Computed values

r²SCAN+rVV10 run on (001)-oriented SrRuO3/P4mm-BaTiO3/SrRuO3 heterostructure with SrO-terminated electrodes under short-circuit boundary conditions, 17 cation planes thick, ending in TiO2, cubic perovskite SrRuO3 strained to fit the film, abrupt single-domain model, with Al in place of all the outermost cations at its top interface, polarized toward the top interface, planes counted from the interface that the polarization points away from (remark: not checked against measurements) finished: mean cation Bader charge in cation plane 13 = 2.29 e, mean cation Bader charge in cation plane 14 = 1.56 e, mean cation Bader charge in cation plane 15 = 2.29 e, mean cation Bader charge in cation plane 16 = 1.55 e, mean cation Bader charge in cation plane 17 = 2.52 e